Crystal, Space group, Theory, Incompressibility [GPa]
ordered Sn0.5Ge0.4Si0.1, Cm, DFT (LDA), 57
cubic CsGeCl3, Pm-3m, MS2, 24
NiRuGeSi, Pm, MACE-MPA-0 (machine-learned potential), 157
Sn2Mn5Ti, Amm2, PET-OMat-S (machine-learned potential), 65